compound	symmetry	functional	result
Ga2AlTe3	C2/m	r2SCAN+rVV10	number of 4s electrons per gallium atom in filled states 1.2; gallium 4s band centre (filled states only, valence band top at zero) -6.62 eV; number of 4p electrons per gallium atom in filled states 1.9; number of 3p electrons per aluminum atom in filled states 1.9; number of 5s electrons per tellurium atom in filled states 1.7; tellurium 5s band centre (filled states only, valence band top at zero) -11.20 eV
YTaPd6	P4/mmm	r²SCAN	number of 4d electrons per yttrium atom in filled states 2.0; normalized first moment of the occupied Y 4d projected density of states about EF -3.78 eV; number of 5d electrons per tantalum atom in filled states 3.6; normalized first moment of the occupied Ta 5d projected density of states about EF -4.12 eV; number of 4d electrons per palladium atom in filled states 9.3; normalized first moment of the occupied Pd 4d projected density of states about EF -4.03 eV
Ba2B2O5	P2_1/c	r²SCAN	number of 5p electrons per barium atom in filled states 5.9; barium 5p band centre (filled states only, valence band top at zero) -10.47 eV; number of 2p electrons per boron atom in filled states 1.1; boron 2p band centre (filled states only, valence band top at zero) -4.09 eV; number of 2p electrons per oxygen atom in filled states 5.1; oxygen 2p band centre (filled states only, valence band top at zero) -2.28 eV
C28H22N8O6	P-1	r2SCAN+rVV10	number of 2p electrons per nitrogen atom in filled states 3.5; nitrogen 2p band centre (filled states only, valence band top at zero) -3.48 eV
Mg2ZrCu9	R-3m	r²SCAN	number of 4d electrons per zirconium atom in filled states 3.2; normalized first moment of the occupied Zr 4d projected density of states about EF -2.34 eV; number of 3d electrons per copper atom in filled states 9.8; normalized first moment of the occupied Cu 3d projected density of states about EF -3.25 eV
K2GeF6	P6_3mc	r²SCAN	number of 2p electrons per fluorine atom in filled states 5.6; fluorine 2p band centre (filled states only, valence band top at zero) -1.30 eV
C10H18AuClCuN4O4	C2221	r2SCAN+rVV10	number of 3p electrons per chlorine atom in filled states 1.4; chlorine 3p band centre (filled states only, valence band top at zero) -8.66 eV
LaCu2Sn	P63/mmc	r²SCAN	number of 5s electrons per tin atom in filled states 1.4; normalized first moment of the occupied Sn 5s projected density of states about EF -7.64 eV; number of 5p electrons per tin atom in filled states 3.3; normalized first moment of the occupied Sn 5p projected density of states about EF -2.49 eV
Ba4PtGa3	Pmm2	r²SCAN	number of 5p electrons per barium atom in filled states 6.0; normalized first moment of the occupied Ba 5p projected density of states about EF -14.20 eV; number of 5d electrons per platinum atom in filled states 9.3; normalized first moment of the occupied Pt 5d projected density of states about EF -3.02 eV; number of 4s electrons per gallium atom in filled states 1.4; normalized first moment of the occupied Ga 4s projected density of states about EF -6.07 eV
Zn2FeTa2O8	C2/c	r2SCAN+U	number of 2p electrons per oxygen atom in filled states 5.1; oxygen 2p band centre (filled states only, valence band top at zero) -4.30 eV
Au2AgAl	P4/mmm	r²SCAN	number of 5d electrons per gold atom in filled states 9.7; normalized first moment of the occupied Au 5d projected density of states about EF -5.40 eV; number of 4d electrons per silver atom in filled states 9.9; normalized first moment of the occupied Ag 4d projected density of states about EF -4.63 eV; number of 3p electrons per aluminum atom in filled states 2.5; normalized first moment of the occupied Al 3p projected density of states about EF -5.06 eV
SrMo4O12	Im-3m	r2SCAN+U	number of 4d electrons per molybdenum atom in filled states 3.4; normalized first moment of the occupied Mo 4d projected density of states about EF -5.52 eV; number of 2p electrons per oxygen atom in filled states 4.8; normalized first moment of the occupied O 2p projected density of states about EF -4.27 eV
Ca(NH3)2Br2	C2/m	r2SCAN+rVV10	number of 2p electrons per nitrogen atom in filled states 4.4; nitrogen 2p band centre (filled states only, valence band top at zero) -4.15 eV; number of 1s electrons per hydrogen atom in filled states 0.5; hydrogen 1s band centre (filled states only, valence band top at zero) -5.75 eV; number of 4p electrons per bromine atom in filled states 5.7; bromine 4p band centre (filled states only, valence band top at zero) -0.80 eV
CePtBi	F-43m	r2SCAN+rVV10	number of 5d electrons per cerium atom in filled states 2.2; cerium 5d band centre (filled states only, valence band top at zero) -2.78 eV; number of 4f electrons per cerium atom in filled states 1.2; cerium 4f band centre (filled states only, valence band top at zero) -0.37 eV; number of 5d electrons per platinum atom in filled states 8.9; platinum 5d band centre (filled states only, valence band top at zero) -3.50 eV
AgPdAuO4	Imma	r²SCAN	number of 4d electrons per silver atom in filled states 9.7; silver 4d band centre (filled states only, valence band top at zero) -2.50 eV; number of 4d electrons per palladium atom in filled states 7.9; palladium 4d band centre (filled states only, valence band top at zero) -4.16 eV; number of 5d electrons per gold atom in filled states 8.9; gold 5d band centre (filled states only, valence band top at zero) -4.85 eV
Mg3Si2	C2/c	r²SCAN	number of 3p electrons per silicon atom in filled states 4.0; normalized first moment of the occupied Si 3p projected density of states about EF -3.18 eV
LaCu2Sb2	Cmcm	r²SCAN	number of 5s electrons per antimony atom in filled states 1.6; normalized first moment of the occupied Sb 5s projected density of states about EF -9.52 eV; number of 5p electrons per antimony atom in filled states 3.6; normalized first moment of the occupied Sb 5p projected density of states about EF -2.97 eV
Li2NiP2S6	P312	r²SCAN	number of 3d electrons per nickel atom in filled states 8.5; nickel 3d band centre (filled states only, valence band top at zero) -2.23 eV; number of 3p electrons per phosphorus atom in filled states 2.9; number of 3p electrons per sulfur atom in filled states 4.7; sulfur 3p band centre (filled states only, valence band top at zero) -2.84 eV
C6H11NO2	P2_1/c	r2SCAN+rVV10	number of 2p electrons per carbon atom in filled states 2.7; carbon 2p band centre (filled states only, valence band top at zero) -4.46 eV; number of 1s electrons per hydrogen atom in filled states 0.7; hydrogen 1s band centre (filled states only, valence band top at zero) -4.78 eV; number of 2p electrons per oxygen atom in filled states 4.7; oxygen 2p band centre (filled states only, valence band top at zero) -3.06 eV
Nb5Mo4Pd	P4/mmm	r²SCAN	number of 4d electrons per niobium atom in filled states 4.1; normalized first moment of the occupied Nb 4d projected density of states about EF -2.33 eV; number of 4d electrons per molybdenum atom in filled states 5.3; normalized first moment of the occupied Mo 4d projected density of states about EF -2.15 eV; number of 4d electrons per palladium atom in filled states 9.1; normalized first moment of the occupied Pd 4d projected density of states about EF -4.03 eV
W2OF8	P2/c	r2SCAN+U+rVV10	number of 5d electrons per tungsten atom in filled states 3.0; tungsten 5d band centre (filled states only, valence band top at zero) -5.39 eV; number of 2p electrons per oxygen atom in filled states 4.7; oxygen 2p band centre (filled states only, valence band top at zero) -4.73 eV; number of 2p electrons per fluorine atom in filled states 5.5; fluorine 2p band centre (filled states only, valence band top at zero) -5.14 eV
MoCr2MnB4	Pmm2	r²SCAN	number of 4d electrons per molybdenum atom in filled states 5.2; normalized first moment of the occupied Mo 4d projected density of states about EF -3.63 eV; number of 3d electrons per chromium atom in filled states 5.1; normalized first moment of the occupied Cr 3d projected density of states about EF -2.77 eV; number of 3d electrons per manganese atom in filled states 5.7; normalized first moment of the occupied Mn 3d projected density of states about EF -2.79 eV
Ba2Ag4GeBi3	P-4m2	r2SCAN+rVV10	number of 4p electrons per germanium atom in filled states 3.1; normalized first moment of the occupied Ge 4p projected density of states about EF -2.33 eV; number of 6s electrons per bismuth atom in filled states 1.8; normalized first moment of the occupied Bi 6s projected density of states about EF -11.06 eV; number of 6p electrons per bismuth atom in filled states 4.1; normalized first moment of the occupied Bi 6p projected density of states about EF -2.48 eV
Y8C3OSe4	R-3m	r²SCAN	number of 4d electrons per yttrium atom in filled states 1.8; normalized first moment of the occupied Y 4d projected density of states about EF -3.27 eV; number of 2p electrons per carbon atom in filled states 3.4; normalized first moment of the occupied C 2p projected density of states about EF -2.20 eV; number of 2p electrons per oxygen atom in filled states 5.0; normalized first moment of the occupied O 2p projected density of states about EF -5.59 eV
HgCd(SCN)4	I-4	r²SCAN	number of 5d electrons per mercury atom in filled states 10; mercury 5d band centre (filled states only, valence band top at zero) -5.69 eV; number of 4d electrons per cadmium atom in filled states 9.9; cadmium 4d band centre (filled states only, valence band top at zero) -7.11 eV; number of 2p electrons per carbon atom in filled states 2.1; carbon 2p band centre (filled states only, valence band top at zero) -3.84 eV
NaLuPd6O8	Pm-3	r²SCAN	number of 2p electrons per oxygen atom in filled states 4.9; normalized first moment of the occupied O 2p projected density of states about EF -5.04 eV
cubic spinel ZnIn2O4	-	r²SCAN	number of 3d electrons per zinc atom in filled states 9.9; zinc 3d band centre (filled states only, valence band top at zero) -4.01 eV; number of 5s electrons per indium atom in filled states 0.5; indium 5s band centre (filled states only, valence band top at zero) -4.35 eV; number of 5p electrons per indium atom in filled states 0.7; indium 5p band centre (filled states only, valence band top at zero) -2.80 eV
FeC4O4Br2	C2	r2SCAN+U+rVV10	number of 4p electrons per bromine atom in filled states 5.4; bromine 4p band centre (filled states only, valence band top at zero) -0.95 eV
NbGe2	P6222	r²SCAN	number of 4d electrons per niobium atom in filled states 4.5; normalized first moment of the occupied Nb 4d projected density of states about EF -2.65 eV; number of 4s electrons per germanium atom in filled states 1.3; normalized first moment of the occupied Ge 4s projected density of states about EF -8.85 eV; number of 4p electrons per germanium atom in filled states 2.6; normalized first moment of the occupied Ge 4p projected density of states about EF -4.00 eV
Ti5Mo2Rh	Pbam	r²SCAN	number of 3d electrons per titanium atom in filled states 2.8; normalized first moment of the occupied Ti 3d projected density of states about EF -1.73 eV; number of 4d electrons per molybdenum atom in filled states 5.6; normalized first moment of the occupied Mo 4d projected density of states about EF -1.84 eV; number of 4d electrons per rhodium atom in filled states 8.3; normalized first moment of the occupied Rh 4d projected density of states about EF -3.50 eV
FePdSb6	C2/m	r²SCAN	number of 3d electrons per iron atom in filled states 7.2; normalized first moment of the occupied Fe 3d projected density of states about EF -1.43 eV; number of 4d electrons per palladium atom in filled states 9.2; normalized first moment of the occupied Pd 4d projected density of states about EF -4.16 eV; number of 5s electrons per antimony atom in filled states 1.7; normalized first moment of the occupied Sb 5s projected density of states about EF -9.43 eV
La5As4N	I4	r2SCAN+rVV10	number of 5d electrons per lanthanum atom in filled states 1.8; lanthanum 5d band centre (filled states only, valence band top at zero) -2.07 eV; number of 4f electrons per lanthanum atom in filled states 0.2; lanthanum 4f band centre (filled states only, valence band top at zero) -1.18 eV; number of 4s electrons per arsenic atom in filled states 1.5; arsenic 4s band centre (filled states only, valence band top at zero) -9.45 eV